Calculated properties

Formula; Space group; System; Method; Remark; Result
dissociation of adsorbed C₂H₆ into 2 adsorbed CH₃ on the Al-terminated Ni₂Al₃(101̄1) surface; -; -; r2SCAN+rVV10//rev-vdW-DF2; the same calculation in rev-vdW-DF2 missed its lab check; "activation barrier from the adsorbed reactant 2.18 eV; energy of the transition state relative to the gas-phase reactant 1.96 eV"
unpassivated GaN(101̄0) surface; -; "etch step (*N)2(*NH)GaF → the surface without it + GaF(g) (GaF leaving; once the site has reacted with 1 HF), 0.99 nm² cell"; r2SCAN+rVV10; -; "highest occupied level of the slab (before the step, relative to vacuum) -6.35 eV; lowest unoccupied level of the slab (before the step, relative to vacuum) -4.37 eV; highest occupied level of the slab (after the step, with any gaseous product gone, relative to vacuum) -5.53 eV; lowest unoccupied level of the slab (after the step, with any gaseous product gone, relative to vacuum) -5.03 eV"
transition state for the protolysis reaction RhCl₃ + HN(CH₃)₂ → Rh(N(CH₃)₂)Cl₂ + HCl in the gas phase; -; triplet path; ωB97X-D3(BJ); -; "magnitude of the imaginary frequency 248 cm-1; total Hirshfeld charge on the first reactant's atoms -0.15 e; net spin population on the first reactant's atoms 1.97"
Ru(0001) surface with a (2×2) overlayer of O in hcp hollows at 0.25 ML coverage; -; band of the antisymmetric W-F stretch of F bonded to Ru and W (one mode per cell) at the reacting site after the step WF6 → WF5* + F*, 1.0 nm² cell; r2SCAN+rVV10; "such values missed their lab check in r2SCAN+rVV10; the product may have lower forms"; harmonic wavenumber 480 cm-1
reaction Rh(hfac)(CO)2* → Rh(CO)2* + hfac* on Rh(111) precovered with 2.5 I per nm²; -; 1.57 nm² cell, hfac: hexafluoroacetylacetonate; harmonic transition-state theory on r2SCAN+rVV10//rev-vdW-DF2; "the same calculation in rev-vdW-DF2 missed its lab check on clean surfaces' barriers; a ligand is bound by another atom than usual; the barrier may be too high, as the path starts above the reactants' lowest state; the slab's lower magnetic state isn't used"; log10 of the backward rate constant in s⁻¹ (300 °C, per site at unit coverages) 2.4
a 4-atom Sn cluster on β-Si3N4(10-10) with 4.5 NH2 and 4.5 NH per nm²; -; lowest form found, unreacted with the surface; rev-vdW-DF2; "the same calculation in r2SCAN+rVV10 missed its lab check; may include a change of the surface itself; the program warned about an electronic state"; binding energy per atom against free atoms (positive if bound) 2.62 eV
W (wolfram); Pm3̄n, No. 223; vacancy-mediated Fe diffusion, on W's site, paired with a vacancy of W; r2SCAN; not checked against measurements; "migration barrier (in all three dimensions) 3.01 eV; top of the highest hop in which the guest moves (above the lowest guest-vacancy pair) 2.31 eV; solute-vacancy binding energy (positive if they attract) 0.05 eV"
reaction Ni(iPr-dad)2* → Ni(iPr-dad)* + iPr-dad* on Al/Ni-terminated NiAl(110) precovered with 0.6 iPr-dad per nm²; -; 1.64 nm² cell, iPr-dad: 1,4-diisopropyl-1,4-diazabutadiene; harmonic transition-state theory on optB88-vdW//rev-vdW-DF2; "the same calculation in rev-vdW-DF2 missed its lab check on clean surfaces' barriers; the path may rise further; only an estimate, as no saddle converged; may be too fast, as any rise to the separated fragments isn't counted"; "log10 of the forward rate constant in s⁻¹ (200 °C) -1.8; log10 of the forward rate constant in s⁻¹ (300 °C) 0.4; log10 of the forward rate constant in s⁻¹ (400 °C) 1.9"
Ga3AlP4; P-43m; Fe on Al's site, an ordered alloy; r2SCAN with HSE06 band edges; "less sure for a partly filled d or f shell; a charge may not be stable; this method missed its lab check"; "transition level above valence band (-1/-2) 2.01 eV; transition level below conduction band (-1/-2) 0.27 eV"
bare Si(111), with adatoms and rest atoms (2×2); -; "surface Si atom (bonded to H and 3 Si; 1.1 Å below the adsorbate-free surface's top heavy atom) beside reacted EtSH (split into C2H5S (on Si) and H (on Si)), coverage 0.65 per nm²"; r2SCAN+rVV10; "the real surface's full reconstruction is left out; other products may be lower"; "bond length Si-H 1.49 Å; bond length Si-Si 2.34 Å"
near-interfacial As vacancy in the HfO₂/InAs(001) heterostructure (In-terminated substrate); -; 5.0 Å into the InAs from interface 1, the upper cation-terminated (001) face of InAs against HfO2, at a site bonded to 4 In; HSE06; "one site in one model; one charge is only metastable; this method missed its lab check; includes rebonding"; "vertical level above valence band of InAs (charge +2 to +1) 0.53 eV; relaxation energy after the vertical transition (charge +2 to +1) 0.81 eV; mass-weighted displacement ΔQ between the charge states (+2/+1) 11.0 amu^½ Å"
In vacancy near the interface of Al₂O₃ on In-terminated InP(001); -; 3.5 Å into the InP from interface 1, the upper cation-terminated (001) face of InP against Al2O3, at a site bonded to 4 P; HSE06; "one site in one model; includes a wider rearrangement of the stack; this method missed its lab check"; effective correlation energy U (charge -2) -0.72 eV
P42/nmc tetragonal ZrO₂ containing 3.12% strontium and 6.25% niobium on the metal sites; -; stress-free, one quasi-random Zr29Nb2SrO64 cell; PBEsol; not checked against measurements; "shortest edge of the pseudocubic cell 5.085 Å; middle edge of the pseudocubic cell 5.085 Å; longest edge of the pseudocubic cell 5.183 Å"
SiC (carborundum); P6₃mc, No. 186; phosphorus on the silicon sublattice at the Si core of a vacancy-type Frank partial, 4H polytype, Burgers vector 1/4[0001], line along ⟨11-20⟩, fault plane (0001), lowest core structure found, one defect per 12.3 Å of line; HSE06 on r2SCAN geometries; the same calculation in r2SCAN missed its lab check in Si; binding energy to the dislocation (positive if they attract, charge +1) 0.74 eV
γ-InSe:Cd (R3m) with 2% of In replaced by Cd (3.4 × 10^20 cm^-3); -; bulk layered crystal, periodic array of neutral dopants, site beside 3 Se and 1 In (in its layer's upper half, along z), at the undoped r2SCAN+rVV10 lattice, site symmetry 3m, no spin-orbit coupling; r2SCAN on r2SCAN+rVV10 geometries; "not checked against measurements; another form is close in energy, and other methods may prefer it"; Fermi level below the valence band edge (undoped host with as many holes in jellium) 0.239 eV
Al impurity at the coincidence interface of (111)-oriented Rh and (0001)-oriented Ti; -; one solute atom per 1.00 nm², matched at 16:13 surface cells, rotated by 13.9°, Ti strained by 1.6% and 1.6%; RPBE; "not checked against measurements; an idealized interface, with no sites tried inside the Ti"; segregation energy from a substitutional site in bulk Rh (negative if bound) (most stable site) 0.00 eV